According to RPBE, ordered Mg0.5Cd0.5Te0.5Se0.5 (I212121) (remark: doubtful: it includes the strain energy of another functional's geometry) has an energy of formation of -0.78 eV per atom.

According to vdW-DF-cx, Ni4InSb (P-6m2) (remark: doubtful: it includes the strain energy of another functional's geometry) has an energy of formation of 0.01 eV per atom.

According to DFT-LDA, Y3Ni2PdAl3 (P-6) has an energy of formation of -0.74 eV per atom.

According to SevenNet-l3i5+D3(BJ) (machine-learned potential), AgSO3F (silver fluorosulfate) (C2/m) has an energy of formation of -1.21 eV per atom.

At the DFT (PBEsol) level, Ta3Mo2WN6 (P3) shows an energy of formation of -0.89 eV per atom.

At the PW91 level, CoRuCu2Al8 (I4/mmm) (remark: doubtful: it includes the strain energy of another functional's geometry) shows an energy of formation of -0.27 eV per atom.

At the DFT (PBE) level, ordered Sn0.4Ge0.6Se0.2Te0.8 (Cm) (remark: doubtful: it includes the strain energy of another functional's geometry) shows an energy of formation of -0.17 eV per atom.

At the DFT (PBEsol) level, Ba2SnPbO6 (Fm-3m) shows an energy of formation of -2.03 eV per atom.

At the WC level, B1 niobium carbide (remark: doubtful: it includes the strain energy of another functional's geometry) shows an energy of formation of -0.64 eV per atom. When NbC (Fm-3m) is measured, the formation enthalpy is -140.6 kJ/mol (fcc, 298 K).

At the PET-MAD-S 1.6 (machine-learned potential) level, ScInGaAlS6 (Cm) shows an energy of formation of -1.22 eV per atom.

At the PET-OMat-S (machine-learned potential) level, Ga2Al3P4As (R3m) shows an energy of formation of -0.52 eV per atom.

According to PET-OMat-S (machine-learned potential), CoNiSe4 (P2/m) has an energy of formation of -0.27 eV per atom.

At the DFT (PBE) level, CsAuO (I4/mmm) (remark: doubtful: it includes the strain energy of another functional's geometry) shows an energy of formation of -0.85 eV per atom.

According to optB88-vdW, a sheet of ordered W0.5Mo0.5Te2 (Pmmn) (1L) has an energy of formation of -0.04 eV per atom.

According to revPBE, ordered Al0.75Ga0.25Sb0.5As0.5 (Cmm2) has an energy of formation of -0.29 eV per atom.

According to revPBE+D3(BJ), monoclinic gallium oxide has an energy of formation of -1.84 eV per atom. In experiments on Ga2O3 (C2/m), the formation enthalpy is -1080 kJ/mol (298 K).